Ti₃Cu (Pm3̄m), (110)-plane biaxial strain: -0.5% | EAM (force field) | energy relative to the unstrained cell: 0.479 meV/atom | mean in-plane stress, positive in tension: -0.939 GPa